Computed values

orthorhombic BaLaCuS<sub>3</sub> [Pnma, No. 62] by HSE -> calculated electronic band gap 1.91 eV
tetragonal SrCoCmO<sub>4</sub> [I4mm, No. 107] by HSE -> calculated electronic band gap 2.69 eV